DFT results

| crystal | symmetry | case | functional | result |
|---|---|---|---|---|
| wurtzite AlN | P63mc | Tc on Al's site, charge +1, spin 1/2, about Cs symmetry, nucleus: Al with 4 N at 1.89 to 1.91 Å, 3.22 Å from the atom with the most spin | HSE06 | ²⁷Al nuclear quadrupole coupling constant (NQCC) -1.59 MHz; quadrupolar asymmetry parameter η_Q 0.83; integrated spin magnetization in the atom's Voronoi volume 0.005 electrons; atomic s spin population ρ_s (PAW sphere) 0.001 electrons; l = 1 component of the spin population in the atom's PAW sphere 0.003 electrons; integrated d spin density inside the atomic PAW sphere 0.001 electrons |
| θ-Al2O3 | C2/m | Al monovacancy neighboring a H interstitial defect, charge 0, spin 1, on the Al site with 4 O at a mean 1.77 Å, about C1 symmetry, nucleus: Al with 6 O at 1.85 to 2.02 Å, 1.9 Å from the atom with the most spin, mean of 2 alike | PBEsol on HSE06 geometries | ²⁷Al nuclear quadrupole coupling constant (NQCC) 3.37 MHz; integrated spin magnetization in the atom's Voronoi volume -0.005 electrons |